Compound  Space group  Theory  Remark  Energy of mixing from Ti2PbN and Ti2SiN in the R-3m structure [meV/atom]
rhombohedral Ti8PbSi3N4  R-3m  MACE-MPA-0 (machine-learned potential)  doubtful: the cell and its end members may not have kept one structure  26.39